DFT (PBEsol) run on AlBAs₂ (R3m), under biaxial strain of +2% in the (0001) plane finished: strain energy E_s = 7.966 meV atom⁻¹, average of the two in-plane principal stresses (tension taken as positive) = 3.513 GPa
r2SCAN meta-GGA run on NbRhSn (F-43m), +0.75% uniaxial strain along [111] finished: strain energy E_s = 0.608 meV atom⁻¹, axial stress under uniaxial loading (tensile positive) = 1.423 GPa
DFT-LDA run on Pb7Sn3 (C2/m), +2% biaxial strain in the (001) plane (remark: doubtful) finished: strain energy E_s = 6.105 meV atom⁻¹
r2SCAN meta-GGA run on MgHgGe₂As₄ (I4̄), -2.4% uniaxial strain parallel to [001] finished: strain energy E_s = 2.032 meV atom⁻¹, axial stress under uniaxial loading (tensile positive) = -1.050 GPa
MACE-MPA-0+D3(BJ) (machine-learned potential) run on Mg2BrI3 (Pm), -3% uniaxial strain along [010] finished: strain energy E_s = 4.582 meV atom⁻¹, axial stress under uniaxial loading (tensile positive) = -1.542 GPa
DFT (PBEsol) run on Ti₄ZrN₄ (I4/m), under biaxial strain of -3% in the (001) plane finished: strain energy E_s = 34.50 meV atom⁻¹, average of the two in-plane principal stresses (tension taken as positive) = -17.48 GPa
DFT (PBEsol) run on Ti₃ReNi₂ (P4/mmm), -3% uniaxial strain parallel to [100] (remark: doubtful) finished: strain energy E_s = 8.043 meV atom⁻¹
PET-MAD-S 1.6 (machine-learned potential) run on wurtzite GaN (P63mc), +6.75% shear strain between [1-100] and [11-20] finished: strain energy E_s = 17.81 meV atom⁻¹, shear stress τ = 7.517 GPa
DFT-LDA run on YAgSe₂ (C2/m), under biaxial strain of -0.5% in the (010) plane finished: strain energy E_s = 0.335 meV atom⁻¹, average of the two in-plane principal stresses (tension taken as positive) = -0.460 GPa
MACE-MPA-0 (machine-learned potential) run on La₂PdZnAs₂O₂ (P4̄m2), under biaxial strain of +0.8% in the (110) plane finished: strain energy E_s = 0.987 meV atom⁻¹, average of the two in-plane principal stresses (tension taken as positive) = 1.062 GPa
DFT (PBEsol) run on hexagonal diamond Si, under biaxial strain of +1.5% in the (0001) plane finished: strain energy E_s = 6.080 meV atom⁻¹, average of the two in-plane principal stresses (tension taken as positive) = 3.224 GPa
PET-OMat-S (machine-learned potential) run on Ba₂GaAl (R3m), under biaxial strain of +3% in the (0001) plane finished: strain energy E_s = 11.65 meV atom⁻¹, average of the two in-plane principal stresses (tension taken as positive) = 1.442 GPa
WC run on beta-cristobalite-type GeO₂ (I4̄2d), under biaxial strain of +3% in the (001) plane finished: strain energy E_s = 2.366 meV atom⁻¹, average of the two in-plane principal stresses (tension taken as positive) = 1.049 GPa
PET-OMat-S (machine-learned potential) run on Bi2Ti4O11 (C2/m), +1% biaxial strain in the (001) plane finished: strain energy E_s = 1.973 meV atom⁻¹, average of the two in-plane principal stresses (tension taken as positive) = 2.475 GPa
DFT (PBEsol) run on gamma-CsPbI₃ (Pnma), under biaxial strain of +1% in the (001) plane finished: strain energy E_s = 0.618 meV atom⁻¹, average of the two in-plane principal stresses (tension taken as positive) = 0.220 GPa
PET-OMat-S (machine-learned potential) run on RbSc2Cl7 (Cmmm), +3% biaxial strain in the (001) plane finished: strain energy E_s = 12.31 meV atom⁻¹, average of the two in-plane principal stresses (tension taken as positive) = 2.276 GPa